Simulation summary

With LAK on r2SCAN geometries, we obtain for a Ga atom (bonded to 4 O at 1.82 to 1.90 Å) in amorphous InGaZnO4 of low density (5.53 g/cm³) (defect-free, quenched sample 8) (remark: such values missed their lab check; a learned potential made the glass) a ⁷¹Ga NMR quadrupolar coupling parameter C_Q of 20.8 MHz.